RhPt2Al4 [R-3m]
functional: vdW-DF2
density of electronic states g(E) within roughly 0.2 eV on either side of the Fermi level: 0.217 states/eV per atom

Pb3Sn2CdTe6 [C2/m]
functional: GGA-PBEsol
G_Hill: 24.05 GPa
E_VRH: 61.59 GPa
VRH Poisson's ratio: 0.280
polycrystalline longitudinal sound velocity: 3.215 km s⁻¹
isotropic aggregate VS: 1.776 km s⁻¹
ΘD (elastic): 186.5 K